First-principles data

We ran LDA on Mo_Sn in S4SnZr [Pmn21] (on 1 of 4 sublattice sites) (remark: doubtful: it includes the strain energy of another functional's geometry) and found that its ΔE_sub is -0.83 eV.